DFT results

Compound	Space group	Theory	Result
La3CBi	Pm-3m	r²SCAN+rVV10	occupation n_5d per La atom 2.1; occupation n_4f per La atom 0.2; La 4f-band center vs. EF (occupied states) -1.54 eV; occupation n_2p per C atom 3.1; C 2p-band center vs. EF (occupied states) -2.01 eV; occupation n_6s per Bi atom 1.6
CsAgBr2	Cmcm	r²SCAN+rVV10	dE_g/dP 21.2 meV/GPa; calculated volume deformation potential of the band gap aV -0.47 eV; calculated dE_g^dir/d ln V -1.54 eV; inverse volume compressibility 22.2 GPa